DFT results

formula; symmetry; theory; enthalpy of formation [eV per atom]
Ca₂AgReO₆; P2₁/c; r²SCAN; -2.21
UNpCo2; P213; r²SCAN; -0.05
NaLi(BF₄)₂; P4̄; r2SCAN+rVV10; -3.14
CsTl4Bi3; R-3m; r²SCAN; -0.10
TiBH; Cmcm; r²SCAN; -0.74
HfCuGeAs; P4/nmm; r²SCAN; -0.56
K₃SrGa; P3̄m1; r²SCAN; -0.17
Zr₂Be₃Si; P6̄m2; r²SCAN; -0.49
Os₂PtBe; P4mm; r²SCAN; -0.18
RbCaI₃; R3̄; r2SCAN+rVV10; -1.77
Li₁₅Cu₈Si₆; P3̄; BEEF-vdW; -0.14
LaAu2Tl; Fm-3m; PBE; -0.61
YMgS2; R-3m; r2SCAN+rVV10; -1.90
CsHgScSe₃; Pnma; r2SCAN+rVV10; -1.31
K₄TiSiS₆; Cm; r²SCAN; -1.45
AlSeCl; P2₁/c; r2SCAN+rVV10; -1.37